Simulation summary

Q: What does rev-vdW-DF2 give for a 6-layer stack of WS2 in AbA BcB CaC AbA BcB CaC stacking (sites lettered from the bottom, anions in capitals) (remark: not checked against measurements)?
A: The valence band maximum relative to the vacuum above is -5.454 eV and the conduction band minimum relative to the vacuum above is -4.480 eV.

Task: estimate the ωB97X-D3(BJ) result for gaseous HfF3(NMe2)⁺ (doublet, cation of: (dimethylamido)trifluorohafnium) (remark: a structure keeps a stray imaginary mode).
Answer: zero-point energy 2.341 eV